crystal & space group & method & shear modulus [GPa] & Young's modulus [GPa] & Poisson ratio & density [g/cm³] & hydrostatic bulk modulus [GPa] & universal anisotropy index \\
\hline
triclinic C$_2$H$_4$CuN$_8$O$_2$ & P$\bar{1}$, triclinic & r2SCAN+rVV10 & 15.7 & 41.6 & 0.32 & 2.45 & 29.9 & 3.6 \\
monoclinic Pd$_5$Ge & C2/m, monoclinic & r2SCAN & 46.6 & 128 & 0.37 & 11.2 & 170 & 0.91 \\